Calculations on FeCoPt2 (100) [I4/mmm] (5.7-Å-thick slab) with SevenNet-l3i5 (machine-learned potential) yield a surface energy of 2.43 J m⁻².

Calculations on ErTl [Pm-3m] with PBEsol+U yield an average DOS within approximately ±0.2 eV of the Fermi level of 2.174 states/eV per atom, an average Fermi velocity of 1.754 10⁵ m/s, a spin polarisation near the Fermi level of -68.36 % and a highest spin moment of any atom of 2.999 μ_B.

Calculations on oxygen-site sulfur (S_O) in Y2BiO2 [I4/mmm] (1-in-10 replacement) with PBEsol yield an average DOS within approximately ±0.4 eV of the Fermi level of 0.136 states/eV per atom.

With HSE06, we obtain for Ir3B2 [Fdd2] (remark: doubtful: it includes the strain energy of another functional's geometry) a formation enthalpy of -0.26 eV per atom.